First-principles data

- MgV2O2F6 (space group C2): HSE06 (remark: doubtful) calculated width of the largest electronic gap close to EF 3.127 eV
- Zr2InAl (space group I-4m2): r²SCAN+D3(BJ)-ATM mean density of states in a window of roughly ±0.2 eV centred on EF 0.501 states/eV per atom, mean carrier speed at the Fermi energy 3.247 10⁵ m/s
- InCrS3 (space group Cmc2_1): HSE06 harmonic average of the effective mass of holes over crystal directions 0.582 mₑ, largest local magnetic moment (spin contribution) 3.014 Bohr magnetons
- Zr2WTi2C5 (space group R3m), Ta substitutional on Zr (site 1 of 2), sublattice concentration 1/8: MACE-MPA-0 (machine-learned potential) energy of substitution -0.22 eV
- TiSn4S2Se8 (space group P3m1): HSE06+D3 cell length a 3.731 angstrom, cell parameter along the c axis 31.34 angstrom
- Ba2LaYSe4 (space group P2/m), neutral Ba vacancy (site 2 of 2), 32-atom cell, from the pure elements: N12 (remark: doubtful: it includes the strain energy of another functional's geometry) formation energy E_f 1.70 eV
- Co2ZnSi (space group P4/mmm), (1 1 0) surface, film thickness 3.8 Å: HSE06 (remark: doubtful: it includes the strain energy of another functional's geometry) surface energy γ 2.18 J/m2
- Ba2GeO2S2 (space group P2_1/m): HSE06 min. internuclear distance 1.768 angstrom
- Al4PAsSb2 (space group P3m1), (11-20) surface, film thickness 4.1 Å: HISS valence band maximum below the vacuum level 6.15 eV
- LaH2Cl, neutral Cl vacancy in a sheet, periodic cell with 72 atoms: r2SCAN distance between the outermost atomic planes 7.121 angstrom, average displacement of first-nearest-neighbor atoms away from the defect site -0.021 angstrom, maximum host-atom displacement Δr_max 0.070 angstrom
- LaY2Cu2Al7 (space group C2/m), neutral La-on-Al antisite (6-fold site), 36 atoms per supercell, pure elements as reference: r2SCAN formation energy E_f 3.27 eV
- calcium difluoride (space group Pnma), Sc substitutional on Ca, sublattice concentration 1/8: optB88-vdW total magnetic moment per cell 1 Bohr magnetons, largest local magnetic moment (spin contribution) 0.773 Bohr magnetons